First-principles data

* Si segregated at the Σ9 (221)[1-10] symmetric tilt grain boundary in fcc Ir, A = 0.89 nm² per solute: GGA-PBEsol (remark: the same calculation in r2SCAN missed its lab check) lowest segregation energy, referenced to a substitutional site in bulk Ir (negative values favour segregation) -0.59 eV
* cubic Y<sub>2</sub>O<sub>3</sub> [Ia-3], Al<sub>Y</sub>–Si<sub>Y</sub> center, charge -1, C1 symmetry, local vibrational mode: the 5th highest of 5 found about its light atoms, mostly of atoms other than the defect's Si and Al: r²SCAN (remark: the structure may be metastable in r2SCAN; may lie within the host's longitudinal optical band) fraction of the mode's kinetic energy on a nearby O atom (largest contribution among 4 such atoms) 0.15, fractional contribution to the kinetic energy of the mode from one oxygen atom located 1.84 Å from the defect aluminum 0.13, mode kinetic energy fraction on the 2nd-largest contributor of 4 nearby O atoms 0.12, fractional contribution of the defect's aluminum atom to the kinetic energy of the mode 0.07, mode kinetic energy fraction on the 3rd-largest contributor of 4 nearby O atoms 0.06, fractional contribution to the kinetic energy of the mode from one oxygen atom located 1.82 Å from the defect aluminum 0.05
* a-C:H (36 at.% H, C<sub>96</sub>H<sub>54</sub>), one Xe atom, bottleneck of one cell, d(center–nearest atom) = 1.63 Å in the unperturbed host, guest–host d<sub>min</sub> = 2.22 Å for Xe···H: r²SCAN on r²SCAN+rVV10 geometries (remark: not checked against measurements; the glass is a bond-switching model) overall permeation barrier along the optimal minimum-energy path (MEP) through the glass, referenced to the isolated gas species 4.12 eV, diffusion barrier (highest point on the lowest-barrier path through the glass, relative to the lowest-energy site) 4.15 eV
* methylated amorphous SiO<sub>2</sub> with 2.8 Si-CH<sub>3</sub>/nm² and 1.4 OH/nm² (model of SiOCH), reaction Ru(C6H6)(chd) → Ru(C6H6)* + chd (with further changes of bonds; Ru(C6H6)(chd) = (benzene)(1,3-cyclohexadiene)ruthenium), cell footprint 1.45 nm², gas pressure set to 10 Pa: transition-state theory on r²SCAN+rVV10 (remark: this method missed its lab check on sticking probabilities; a lower path may exist; one patch of a glass that a learned potential made; other bonds change too; the slab may have a lower form; with estimated vibrations) log10 A (s⁻¹), reaction from the adsorbed state, 250 °C 11.7, base-10 logarithm of the unimolecular rate constant from the adsorbed state in s⁻¹ at 250 °C -8.0
* Si(100)-(2×1), with one Cl on each dimer atom, reaction PH3 → PH2* + H* (opening one of the surface's Si-Si bonds), 1.18 nm² cell: r²SCAN+rVV10 (remark: this method missed its lab check on barriers) reaction barrier from the adsorbed state 1.77 eV, TS energy relative to separated reactants 1.62 eV
* polar orthorhombic (Pca21) Hf0.5Zr0.5O2 with Lu on 6.25% of the cation sites and Ta on 6.25% of the cation sites, stress-free, one quasi-random Hf14Zr14Lu2Ta2O64 cell, uniform polarization reversal through the tetragonal structure: r²SCAN (remark: the same calculation in r2SCAN+rVV10 missed its lab check; real films switch at far lower fields) ideal coercive field from the steepest point of the switching energy profile, forward 14.6 MV/cm, E<sub>c</sub> (intrinsic, max. path slope, backward) 12.6 MV/cm
* amorphous InGaZnO_x (In/Ga/Zn molar ratio 2/1/3), Ga atom (neighbours O at 1.86, 1.91, 1.96, 1.99 and 2.02 Å; nearest metal Ga at 2.94 Å), melt-quench model no. 1, without defects: r²SCAN ΔSCF (remark: not checked against measurements; a learned potential made the glass) XPS chemical shift ΔE<sub>b</sub> of the Ga 2p level relative to its mean in the defect-free film 0.03 eV
* adsorbed SiCl<sub>4</sub> on Rh(211): rev-vdW-DF2 shortest Cl–Rh bond length between adsorbate and surface 2.50 Å, longest Cl–Si bond in the adsorbed species 2.08 Å
* the second transition state in the aqueous cleavage of the Si-F bond of SiF3-F by NH3, 3 further explicit waters, etchant at 1 mol/L, associative path; at this point: 2 H transfers: B3LYP-D4/C-PCM interatomic distance r(Si-F) for the bond to the departing group 1.674 Å, imaginary frequency (absolute value) 686 cm⁻¹
* clean Mo(110), C atom (in C2H5S; bonded to 2 H, C and S) of the adsorbed product of the step EtSH → SEt* + H* (EtSH dissociates at a bond to H), θ = 0.89 nm⁻²: r²SCAN ΔSCF on r²SCAN+rVV10 geometries (remark: not checked against measurements; the product may have lower forms) core-level C 1s binding-energy shift (relative to C bonded to 2 H, C and S in gaseous EtSH, after adding the adsorbate-free surface's work function) -1.95 eV, initial-state part of the C 1s shift (relative to C bonded to 2 H, C and S in gaseous EtSH, after adding the adsorbate-free surface's work function) 1.03 eV, final-state (screening) part of the C 1s shift (relative to C bonded to 2 H, C and S in gaseous EtSH, after adding the adsorbate-free surface's work function) -2.98 eV
* amorphous InGaZnO4 of low density (5.53 g/cm³), O atom (bonded to 2 Ga and 1 Zn at 1.83 to 1.97 Å), defect-free, quenched sample 2: LAK on r²SCAN geometries (remark: such values missed their lab check; a learned potential made the glass) NQCC C_Q for ¹⁷O 5.24 MHz
* rhombohedral NbLiO<sub>3</sub> [R3c], point defect N<sub>i</sub>, growth conditions chosen to minimise the dopant's formation energy, N chemical potential -1.03 eV referenced to the element: r²SCAN with HSE06 band edges (remark: a lower state may be missing; not checked against measurements) formation energy in the +4 charge state with the Fermi level at the valence band maximum -4.54 eV, formation energy in the +2 charge state with the Fermi level at the valence band maximum 0.05 eV, formation energy in the +1 charge state with the Fermi level at the valence band maximum 2.68 eV, formation energy in the 0 charge state with the Fermi level at the valence band maximum 5.13 eV, formation energy in the -1 charge state with the Fermi level at the valence band maximum 8.34 eV, formation energy in the -2 charge state with the Fermi level at the valence band maximum 12.86 eV